Computed values

Compound	Space group	System	Theory	Average volume per atom [Å³/atom]
BaBeCaSb2	Cmc21, #36	at 1.5 gigapascals	DFT (r2SCAN)	29.1